Calculated properties

| compound | space group | system | functional | result |
|---|---|---|---|---|
| Mg<sub>2</sub>SnN | Pbcm | - | r²SCAN, from the Fermi surface | mean free-carrier plasma frequency ω<sub>pl</sub> 5.28 eV |
| CuZn<sub>2</sub>Ga | Pmm2 | - | r²SCAN+rVV10 | intraband plasma frequency for a-axis polarisation 7.48 eV; plasma energy along the b direction 9.22 eV; plasma energy along the c direction 6.94 eV; highest Drude plasma frequency along any direction 9.22 eV |
| AgBS<sub>2</sub> | I-42d | - | DD-RSH-CAM with spin-orbit coupling | calculated smallest vertical gap relative to the band gap E<sub>g</sub>, both from DD-RSH-CAM 0.09 eV |
| SrMgI<sub>4</sub> | Pnma | temperature: 300 | Boltzmann equation in PET-MAD, on a structure that the potential relaxed and DFT didn't | mean phonon thermal conductivity κ<sub>ph</sub> at 300 K from the Peierls-Boltzmann equation with a learned interatomic potential 0.24 W/m·K; highest principal lattice thermal conductivity at 300 K from the Peierls–Boltzmann equation with a machine-learned force field 0.29 W/m·K; smallest eigenvalue of κ<sub>lat</sub> (ML potential, phonon BTE, T = 300 K) 0.22 W/m·K; max/min LTC anisotropy at 300 K (MLIP-BTE) 1.34; directionally averaged lattice thermal conductivity κ<sub>L</sub> of the isotopically pure crystal at 300 K from the phonon BTE with an ML potential 0.24 W/m·K; average phonon broadening relative to mode frequency at 300 K from the BTE with a machine-learning force field 7.15 % |